Within LAK on r2SCAN geometries, an O atom (bonded to 2 Ga and 1 Zn; 3.79 Å from the defect) at an O vacancy (charge +2; the missing O was bonded to 2 Ga and 1 Zn; nearest metals Ga at 2.0 Å, Ga at 2.4 Å, Zn at 2.7 Å, Ga at 3.5 Å and Ga at 3.7 Å) in amorphous gallium-zinc oxide (1:1 Ga:Zn) (remark: such values missed their lab check; a learned potential made the glass) is found to have a ¹⁷O QCC (C_Q) of 6.32 MHz.
Within r2SCAN with semicore states, an O atom (bonded to 3 In at 2.03 to 2.07 Å) in amorphous form of In2O3 (undefected host, quenched structure no. 6) (remark: such values missed their lab check; a learned potential made the glass) is found to have a ¹⁷O QCC (C_Q) of 5.44 MHz.
An O atom (bonded to 2 In and 2 Ga; 2.91 Å from the defect) at an O vacancy holding one H (charge -1; as H on metal; the missing O was bonded to 1 In and 2 Ga; nearest metals In at 1.5 Å, Ga at 2.1 Å, Ga at 2.1 Å, In at 3.2 Å and Ga at 3.4 Å) in amorphous indium-gallium oxide (2:1 In:Ga) was studied in HSE06 on r2SCAN geometries (remark: such values missed their lab check; a learned potential made the glass; the structure isn't a minimum in HSE06; it may ionize in a larger cell; metals trap two of the electrons, and in HSE06 such forms are almost never as stable as charge +1), where its ¹⁷O QCC (C_Q) equals 1.78 MHz.
Within DFT-r2SCAN, an O atom (bonded to 3 Ga; 3.62 Å from the defect) at an O vacancy holding one H (charge +1; as H on metal; the missing O was bonded to 1 In, 1 Ga and 1 Zn; nearest metals Ga at 1.8 Å, Zn at 2.3 Å, In at 2.6 Å, Ga at 3.2 Å and Zn at 3.3 Å) in amorphous oxide with a metal composition of In:Ga:Zn = 1:2:1 (remark: such values missed their lab check; a learned potential made the glass) is found to have a ¹⁷O QCC (C_Q) of 5.05 MHz and an EFG tensor asymmetry of 0.59.
An O atom (bonded to 2 In and 2 Ga at 1.85 to 2.50 Å) in amorphous oxide with a metal composition of In:Ga:Zn = 2:1:3 (undefected host, quenched structure no. 6) was studied in r2SCAN with semicore states (remark: such values missed their lab check; a learned potential made the glass; the sign means little, as η is near 1), where its ¹⁷O QCC (C_Q) equals -3.52 MHz.
Within DFT-r2SCAN, an O atom (bonded to 3 In; 3.38 Å from the defect) at an O vacancy (charge 0; the missing O was bonded to 4 In; nearest metals In at 1.4 Å, In at 2.0 Å, In at 2.4 Å, In at 2.8 Å and Zn at 3.7 Å) in amorphous indium-zinc oxide (2:1 In:Zn) (remark: such values missed their lab check; a learned potential made the glass) is found to have a ¹⁷O QCC (C_Q) of 4.90 MHz and an EFG tensor asymmetry of 0.31.
Within HSE06 on r2SCAN geometries, an O atom (bonded to 3 In and 1 Zn; 3.69 Å from the defect) at interstitial H (charge -1; as H on metal; nearest metals In at 1.8 Å, In at 1.9 Å, In at 3.0 Å, In at 3.5 Å and Zn at 3.6 Å) in amorphous In-Zn oxide (In:Zn = 5:1) (remark: such values missed their lab check; a learned potential made the glass; usually not the lowest form at this charge) is found to have a ¹⁷O QCC (C_Q) of -2.00 MHz.
An O atom (bonded to 2 In and 1 Zn; 3.07 Å from the defect) at an O vacancy with one H 3.7 Å away (charge -1; as H on metal; the missing O was bonded to 4 In; the metals nearest to the vacant site are Ga at 1.7 Å, In at 1.7 Å, In at 1.8 Å, In at 3.2 Å and Zn at 3.6 Å) in amorphous oxide with a metal composition of In:Ga:Zn = 4:1:1 was studied in LAK on r2SCAN geometries (remark: such values missed their lab check; a learned potential made the glass; it may ionize in a larger cell; metals trap two of the electrons, and in HSE06 such forms are almost never as stable as charge +1), where its ¹⁷O QCC (C_Q) equals 4.45 MHz.
An O atom (bonded to 2 In and 2 Zn; 3.52 Å from the defect) at an O vacancy (charge 0; the missing O was bonded to 1 In, 2 Ga and 1 Zn; nearest metals Ga at 1.8 Å, In at 1.8 Å, Zn at 2.5 Å, Ga at 2.5 Å and Ga at 3.5 Å) in amorphous oxide with a metal composition of In:Ga:Zn = 3:2:1 was studied in HSE06 on r2SCAN geometries (remark: such values missed their lab check; a learned potential made the glass), where its ¹⁷O QCC (C_Q) equals 3.27 MHz.
Within r2SCAN with semicore states, an O atom (bonded to 1 In and 2 Ga at 1.83 to 2.13 Å) (the higher in coupling of 2 such) in amorphous oxide with a metal composition of In:Ga:Zn = 2:3:1 (undefected host, quenched structure no. 7) (remark: such values missed their lab check; a learned potential made the glass) is found to have a ¹⁷O QCC (C_Q) of 5.54 MHz.
An O atom (bonded to 1 In and 3 Zn; 2.94 Å from the defect) at an O vacancy with one H 4.2 Å away (charge -1; as H on metal; the missing O was bonded to 1 Ga and 3 Zn; the metals nearest to the vacant site are Zn at 1.4 Å, Zn at 1.4 Å, Zn at 1.6 Å, Zn at 3.4 Å and Zn at 3.4 Å) in amorphous In-Ga-Zn oxide (In:Ga:Zn = 1:3:6) was studied in LAK on r2SCAN geometries (remark: such values missed their lab check; a learned potential made the glass; metals trap two of the electrons, and in HSE06 such forms are almost never as stable as charge +1), where its ¹⁷O QCC (C_Q) equals -1.68 MHz.
An O atom (bonded to 2 In, 1 Ga and 1 Zn; 3.30 Å from the defect) at an O vacancy with one H 3.3 Å away (charge -1; as H on metal; the missing O was bonded to 3 In and 1 Zn; the metals nearest to the vacant site are In at 1.7 Å, In at 2.1 Å, In at 2.5 Å, In at 2.7 Å and Zn at 3.7 Å) in amorphous oxide with a metal composition of In:Ga:Zn = 3:1:2 was studied in LAK on r2SCAN geometries (remark: such values missed their lab check; a learned potential made the glass; it may ionize in a larger cell; metals trap two of the electrons, and in HSE06 such forms are almost never as stable as charge +1), where its ¹⁷O QCC (C_Q) equals 3.08 MHz.